First-principles data

r2SCAN meta-GGA predicts that BaRu2O8 (space group No. 12) has a ρλ along the worst axis of 169 ×10⁻¹⁶ Ω m² and a transport spin polarisation of 100 %.
r2SCAN meta-GGA predicts that Zr2Zn3Ga3 (space group No. 47) has a ρλ along the worst axis of 19.9 ×10⁻¹⁶ Ω m².
r2SCAN meta-GGA predicts that BaBiTeO6 (space group P312) has a ρλ along the worst axis of 329 ×10⁻¹⁶ Ω m² and a transport spin polarisation of -60 %.
r2SCAN meta-GGA predicts that ScMgGa2 (space group No. 123) has a ρλ along the worst axis of 15.2 ×10⁻¹⁶ Ω m².
r2SCAN meta-GGA predicts that La2Cu2SnGe (space group P-6m2) has a ρλ along the worst axis of 191 ×10⁻¹⁶ Ω m².
r2SCAN meta-GGA gives CuPdS2 (space group No. 53) a ρλ along the worst axis of 39.3 ×10⁻¹⁶ Ω m².
r2SCAN meta-GGA gives Sc6Ni5Sn (space group No. 65) a ρλ along the worst axis of 13.2 ×10⁻¹⁶ Ω m².
r2SCAN meta-GGA predicts that Ir2ZnGe (space group No. 123) has a ρλ along the worst axis of 23.8 ×10⁻¹⁶ Ω m².
r2SCAN meta-GGA gives Sc11Cu4Al9 (space group No. 65) a ρλ along the worst axis of 41.6 ×10⁻¹⁶ Ω m².
r2SCAN meta-GGA predicts that Sc5Rh4Au (space group P4/mmm) has a ρλ along the worst axis of 19.6 ×10⁻¹⁶ Ω m².
r2SCAN+rVV10 predicts that Ti3TaSe8 (space group No. 166) has a ρλ along the worst axis of 137 ×10⁻¹⁶ Ω m².
r2SCAN meta-GGA gives Nb4VW5 (space group No. 123) a ρλ along the worst axis of 8.99 ×10⁻¹⁶ Ω m².
r2SCAN meta-GGA predicts that Sr2PtGa4Sn2 (space group No. 139) has a ρλ along the worst axis of 22.5 ×10⁻¹⁶ Ω m².
r2SCAN meta-GGA predicts that Ca3Pt4As4 (space group Pmmm) has a ρλ along the worst axis of 35.4 ×10⁻¹⁶ Ω m².
r2SCAN meta-GGA predicts that ScHf2ZrP4 (space group No. 10) has a ρλ along the worst axis of 13.6 ×10⁻¹⁶ Ω m².
r2SCAN meta-GGA gives Ag6CuS4 (space group C2) a ρλ along the worst axis of 77.1 ×10⁻¹⁶ Ω m².